Computed values

According to HISS, interstitial O in amorphous InGaZnO4 (Fermi level at the conduction band minimum, against ½O2) (remark: a learned potential made the glass; not checked against measurements, and a related check on crystals missed) has a σ(E_f) over sites, q = 0 of 0.22 eV and a σ(E_f) over sites, q = -2 of 0.38 eV.
At the HSE06 (relaxed in HSE06) level, a V_O+2H complex in a-InGaZnO (In:Ga:Zn = 2:1:1) (n-type limit (E_F at the CBM), references ½O₂ and ½H₂) (remark: a learned potential made the glass; not checked against measurements) shows a σ(E_f) over sites, q = +2 of 0.58 eV and a σ(E_f) over sites, q = 0 of 0.38 eV.